Computed values

| Crystal | Space group | Functional | Result |
|---|---|---|---|
| C₁₄H₁₃NO₃S | P-1 | r2SCAN+rVV10 | shear modulus 4.8 GPa; Young's modulus 12.8 GPa; Poisson ratio 0.32; density 1.51 g/cm³; hydrostatic bulk modulus 11.4 GPa; universal anisotropy index 5.0 |
| MoCl₄ | P-31m | r2SCAN+U+rVV10 | mean Bader basin volume (Mo) 12.6 Å³; mean Bader basin volume (Cl) 28.2 Å³ |
| AgGa₈ | I4/mmm | r2SCAN meta-GGA | mean Bader charge (Ag) -0.22 e; mean Bader charge (Ga) 0.03 e |
| PrOs₂B₂ | Fddd | r2SCAN meta-GGA | resistivity times mean free path along worst axis 39.7 ×10⁻¹⁶ Ω m² |